Computed values

We ran DFT-PBEsol on Mn2Fe4CoNi5 in Pmm2, no. 25 ([010] axis strained uniaxially by -1%) and found that its density of states N(E) averaged over approximately E_F ± 0.4 eV is 1.144 states/eV per atom, its spin polarization near the Fermi level is 10.41 %, its largest on-site spin moment is 2.535 Bohr magnetons, its ΔE vs. the undeformed cell is 0.764 meV atom⁻¹ and its uniaxial stress (tension positive) is -2.438 GPa.
When CdZnS2 in P3m1, no. 156 is calculated with DFT-PBEsol, the V/N is 22.0 Å^3/atom.
We ran DFT-r2SCAN on CrCoPt6 in P4mm, no. 99 (under biaxial strain of +2% in the (001) plane) and found that its magnetic moment is 0.00 μB per atom.
We ran r2SCAN+rVV10 on VTi4S6Se4 in P3m1, no. 156 (remark: doubtful: it includes the strain energy of another functional's geometry) and found that its formation energy is -1.37 eV per atom.
We ran r2SCAN+D4 on K2SrZn2Se3S in P1, no. 1 (P1 ordering, 44% unlike pairs) (remark: doubtful: it includes the strain energy of another functional's geometry) and found that its formation energy is -1.39 eV per atom.
When FeIr3Ga2 in P4/mmm (+2% biaxial strain in the (110) plane) is calculated with WC, the density of states N(E) averaged over approximately E_F ± 0.2 eV is 0.519 states/eV per atom, the spin polarization near the Fermi level is -48.11 % and the largest on-site spin moment is 3.072 Bohr magnetons.
When Mg3CdZn2Se6 in Cm is calculated with PET-MAD-S 1.6 (machine-learned potential) (remark: without LO-TO splitting), the highest phonon wavenumber at q = 0 (without LO–TO splitting) is 311 cm^-1.
We ran PBEsol+DMFT on Mo2IrO6 in P-3m1 (at 2.5 GPa) (remark: not the ground state) and found that its calculated energy gap is 0.00 eV.
We ran WC on In2AgSb in Amm2, no. 38 (remark: doubtful: it includes the strain energy of another functional's geometry) and found that its formation energy is 0.07 eV per atom.
We ran PET-OMAD-S (machine-learned potential) on Sc5In4Ge in P4/mmm and found that its wavenumber of the lowest-lying optical phonon at the Brillouin zone centre (negative if imaginary) is 39.72 cm^-1.
We ran SG4 on Ga2Al2N3P in R3m, no. 160 (remark: doubtful: it includes the strain energy of another functional's geometry) and found that its formation energy is -0.64 eV per atom.
We ran r2SCAN+D3(BJ) on C6H4N2Se in P2_1/c, no. 14 (remark: doubtful) and found that its effective mass of electrons is 2.66 m₀.
When Co5Ni2Si2Ge2 in P3m1, no. 156 is calculated with mBEEF, the magnetic moment is 0.35 μB per atom.
We ran DFT-HSE06 on BaCaV2O7 in C2, no. 5 and found that its mass density is 3.615 g/cm^3, its avg. NN distance r_NN is 1.827 Å, its lattice parameter a is 7.653 Å, its unit cell dimension b is 9.646 Å, its unit-cell parameter c is 4.953 Å and its lattice angle β of the conventional cell is 100.5 degrees.
When WGa in I4_1/amd, no. 141 is calculated with BEEF-vdW, the density of states N(E) averaged over approximately E_F ± 0.2 eV is 0.546 states/eV per atom.
We ran r2SCAN-L on Hf2Ga3 in P-1, no. 2 and found that its calculated energy gap is 0.00 eV.
When Cs2NaInF6 double perovskite is calculated with DFT-PBEsol, the calculated energy gap is 5.54 eV.
When UPt in Cmcm, no. 63 is calculated with DFT (LDA) (remark: doubtful: a label or description may not fit the structure that was computed), the largest on-site spin moment is 0.406 Bohr magnetons.
We ran PBEsol+DMFT on Mn4PAs3 in Pm, no. 6 (uniaxial ε_[001] = +3.6%, ε_⊥ = 0) and found that its maximum long-time d-shell magnetic moment in the paramagnetic phase is 1.623 Bohr magnetons, its maximum instantaneous local moment of a d shell is 2.430 Bohr magnetons and its quasiparticle mass renormalization is 3.239.
When BaPd2Sb2 in I4/mmm, no. 139 ([100] axis strained uniaxially by +3.6%) is calculated with MS-B86bl, the density of states N(E) averaged over approximately E_F ± 0.2 eV is 0.419 states/eV per atom, the ΔE vs. the undeformed cell is 9.594 meV atom⁻¹ and the uniaxial stress (tension positive) is 3.432 GPa.
When CuCPS in Pm is calculated with RPA@r2SCAN, the total energy with respect to the R3m configuration with 40% unlike-atom pairs is -26.60 meV atom⁻¹.
We ran DFT-r2SCAN on LaAlS3 in R-3c, no. 167 ([1-100] axis strained uniaxially by -3%) and found that its V/N is 20.4 Å^3/atom.
When LiNbIrIn in F-43m, no. 216 is calculated with DFT-r2SCAN, the effective mass of electrons is 0.34 m₀.
When Hg2Cd3S4Te in R3m, no. 160 (under biaxial strain of +0.75% in the (10-10) plane) is calculated with SOGGA, the ΔE vs. the undeformed cell is 0.436 meV atom⁻¹ and the average in-plane stress (tensile positive) is 0.487 GPa.
When NaAuSe in Cmme, no. 67 is calculated with DFT-r2SCAN, the effective mass of electrons is 0.32 m₀.
We ran vdW-DF2 on Ba2LaCoO6 in Fm-3m, no. 225 (ε_biax = +2% in the (001) plane, all other strains zero) and found that its magnetic moment is 0.20 μB per atom.
We ran DFT-r2SCAN on GaAl3N2P2 in P3m1, no. 156 (under biaxial strain of +0.75% in the (11-20) plane) and found that its V/N is 15.5 Å^3/atom.
When In4N2AsSb in P-4m2, no. 115 ([100] axis strained uniaxially by +0.5%) is calculated with GAM, the density of states N(E) averaged over approximately E_F ± 0.2 eV is 0.251 states/eV per atom.
We ran RPA@r2SCAN on PtAgCuAl in Pmmm and found that its formation energy is -0.36 eV per atom.
When Hf3Sn3S2Se10 in Cm, no. 8 is calculated with r2SCAN+D3(BJ), the density of states N(E) averaged over approximately E_F ± 0.4 eV is 0.200 states/eV per atom.
When Rb2CaSe2O8 in R-3m, no. 166 (under biaxial strain of -1.5% in the (0001) plane) is calculated with PBEsol+D3(BJ), the calculated energy gap is 4.04 eV.
We ran DFT-HSE06 on Sr4Ni5Pd3Sn2Ge6 in Fmm2, no. 42 (remark: doubtful: it includes the strain energy of another functional's geometry) and found that its formation energy is -0.55 eV per atom.